{"compound": "one arsenic atom incorporated on the aluminum sublattice in the outermost plane of the aluminum-terminated (100) face of NiAl", "method": "BEEF-vdW on rescaled rev-vdW-DF2 geometries", "remark": "the same calculation in rev-vdW-DF2 missed its lab check on pure metals; the clean slab may be magnetic; metastable, as the impurity lies lower away from the site", "substitutional incorporation energy (As source: gaseous AsH₃ minus 3/2 H₂, Al sink: crystalline Al) [eV]": -0.82}